According to HSE06@PBE, an ultrathin sheet of Hf2S3Se has a calculated minimum direct band gap of 1.883 eV.
At the GW (G0W0 from PBE) level, trigonal GaN2Sc [P3m1, #156] (with the lattice vectors of ScAlN2) shows a calculated minimum direct band gap of 3.171 eV.